Calculated properties

- gas-phase dissociative electron attachment e⁻ + AlH3(PMe3) → AlH3⁻ + PMe3: B2GP-PLYP-D3(BJ)//ωB97X-D3(BJ) (remark: not checked against measurements) thermochemical threshold energy at 0 K 0.86 eV